Computed values

PET-OMat-S (machine-learned potential) gives Ni2GeSi in P21/m a bulk modulus of 146 GPa.